* HfV4S8 [P63/mmc]: r2SCAN meta-GGA Hf c-axis RMS displacement at 298 K 0.061 Å, root-mean-square displacement of hafnium perpendicular to the c axis at 298 K 0.081 Å, V c-axis RMS displacement at 298 K 0.069 Å, root-mean-square displacement of vanadium perpendicular to the c axis at 298 K 0.067 Å, S c-axis RMS displacement at 298 K 0.076 Å, root-mean-square displacement of sulfur perpendicular to the c axis at 298 K 0.076 Å
* BaPd(PO4)2 [R-3]: r2SCAN meta-GGA O c-axis RMS displacement at 298 K 0.103 Å, root-mean-square displacement of oxygen perpendicular to the c axis at 298 K 0.085 Å
* NdTaO4 [C2/c]: r2SCAN meta-GGA u_rms(Nd) along a at 298 K 0.065 Å, rms displacement u_rms of Nd along [010] at T = 298 K 0.063 Å, Nd c-axis RMS displacement at 298 K 0.068 Å, u_rms(Ta) along a at 298 K 0.061 Å, rms displacement u_rms of Ta along [010] at T = 298 K 0.065 Å, Ta c-axis RMS displacement at 298 K 0.056 Å
* monoclinic cobalt metagermanate: r2SCAN+U u_rms(Co) along a at 298 K 0.083 Å, rms displacement u_rms of Co along [010] at T = 298 K 0.071 Å, Co c-axis RMS displacement at 298 K 0.069 Å, u_rms(Ge) along a at 298 K 0.063 Å, rms displacement u_rms of Ge along [010] at T = 298 K 0.067 Å, Ge c-axis RMS displacement at 298 K 0.064 Å
* Cu2 S4 Ti1 Zn1 [I4̄2m, #121]: r2SCAN meta-GGA S c-axis RMS displacement at 298 K 0.101 Å, root-mean-square displacement of sulfur perpendicular to the c axis at 298 K 0.104 Å
* NiSeO₄ (nickel selenate) [Cmcm, #63]: r2SCAN+U u_rms(O) along a at 298 K 0.089 Å, rms displacement u_rms of O along [010] at T = 298 K 0.088 Å, O c-axis RMS displacement at 298 K 0.087 Å
* Al2 As2 K1 Na1 O9 [Pnma, #62]: r2SCAN meta-GGA u_rms(O) along a at 298 K 0.093 Å, rms displacement u_rms of O along [010] at T = 298 K 0.116 Å, O c-axis RMS displacement at 298 K 0.106 Å
* β-zirconium nitride iodide: r2SCAN+rVV10 Zr c-axis RMS displacement at 298 K 0.075 Å, root-mean-square displacement of zirconium perpendicular to the c axis at 298 K 0.065 Å, N c-axis RMS displacement at 298 K 0.080 Å, root-mean-square displacement of nitrogen perpendicular to the c axis at 298 K 0.076 Å, I c-axis RMS displacement at 298 K 0.090 Å, root-mean-square displacement of iodine perpendicular to the c axis at 298 K 0.085 Å
* Sc2S3 [R-3]: r2SCAN meta-GGA Sc c-axis RMS displacement at 298 K 0.090 Å, root-mean-square displacement of scandium perpendicular to the c axis at 298 K 0.086 Å, S c-axis RMS displacement at 298 K 0.090 Å, root-mean-square displacement of sulfur perpendicular to the c axis at 298 K 0.085 Å
* Rb2(OH)Br [P21/m]: r2SCAN+rVV10 u_rms(H) along a at 298 K 0.192 Å, rms displacement u_rms of H along [010] at T = 298 K 0.262 Å, H c-axis RMS displacement at 298 K 0.236 Å, u_rms(Br) along a at 298 K 0.169 Å, rms displacement u_rms of Br along [010] at T = 298 K 0.175 Å, Br c-axis RMS displacement at 298 K 0.154 Å
* SiS₂ (silicon disulfide) [Pna2₁, #33]: r2SCAN meta-GGA u_rms(Si) along a at 298 K 0.091 Å, rms displacement u_rms of Si along [010] at T = 298 K 0.096 Å, Si c-axis RMS displacement at 298 K 0.088 Å, u_rms(S) along a at 298 K 0.122 Å, rms displacement u_rms of S along [010] at T = 298 K 0.107 Å, S c-axis RMS displacement at 298 K 0.103 Å
* Cl2 Cs1 O3 Se1 Y1 [P2₁/c, #14]: r2SCAN+rVV10 u_rms(O) along a at 298 K 0.097 Å, rms displacement u_rms of O along [010] at T = 298 K 0.114 Å, O c-axis RMS displacement at 298 K 0.199 Å